TaTi$_{3}$V$_{6}$W$_{2}$ (R3m)
functional: r2SCAN+SOC
density of states N(E) averaged over approximately E$_{F}$ ± 0.4 eV: 1.470 states/eV per atom

Ti$_{2}$In$_{2}$N (R$\bar{3}$m), neutral N self-interstitial ($\mathrm{N_{i}}$), 35 atoms per supercell
functional: BEEF-vdW
density of states N(E) averaged over approximately E$_{F}$ ± 0.4 eV: 0.507 states/eV per atom

SrCuGe (110) (I4$_{1}$md), slab thickness = 6.1 Å
functional: r2SCAN+D3(BJ)
density of states N(E) averaged over approximately E$_{F}$ ± 0.2 eV: 0.705 states/eV per atom

TiTaFeCo (F-43m), (110) surface, 6.3 Å film
functional: DFT-PBEsol
total magnetic moment per atom: 0.0 μ_B/atom

Y$_{3}$Sn$_{2}$Ge$_{2}$ (Cmcm)
functional: DFT (r2SCAN)
ΔH$_{f}$: -0.8 eV per atom

CaLa$_{4}$Ag$_{5}$ (110) (P4/mmm), slab thickness = 10.5 Å
functional: BEEF-vdW
density of states N(E) averaged over approximately E$_{F}$ ± 0.2 eV: 1.137 states/eV per atom

Pa3P4 (I-43d), neutral P vacancy, 28-atom cell
functional: HISS
density of states N(E) averaged over approximately E$_{F}$ ± 0.4 eV: 0.749 states/eV per atom

Nb2AsP (Pc), Hf substituting for Nb (next to 1 As and 5 P), 1 in 16
functional: DFT (r2SCAN)
remark: doubtful: it includes the strain energy of another functional's geometry
ΔE$_{sub}$: -0.2 eV

Sc$_{2}$NiIn$_{8}$ (P4/mmm), neutral Sc vacancy ($\mathrm{V_{Sc}}$), 33-atom supercell, elemental reference states
functional: hybrid DFT (HSE06)
remark: doubtful: it includes the strain energy of another functional's geometry
defect formation enthalpy ΔH$_{f}$: 1.5 eV

SrAgVO$_{4}$ (P2$_{1}$/m), substitutional Mo impurity at the vanadium site ($\mathrm{Mo_{V}}$), site fraction 1/4
functional: AM05
remark: doubtful: the moment doesn't fit the electron count, so bands are partly filled on this k-mesh
net μ$_{spin}$ per cell: 0.850 μB
maximum site-projected spin moment: 0.333 μB

Cd$_{2}$Zn$_{2}$S$_{3}$Se (Fmm2)
functional: hybrid DFT (HSE06)
lattice parameter along the a axis: 8.027 Å
unit-cell parameter b: 8.078 Å
unit-cell parameter c: 11.54 Å

Rb$_{2}$In$_{2}$PoTe (P$\bar{1}$)
functional: PET-MAD-S 1.6 (machine-learned potential)
transverse wave speed c$_{T}$ in a polycrystalline solid: 1.540 km/s
elastic Debye temperature θ$_{D}$: 148.3 K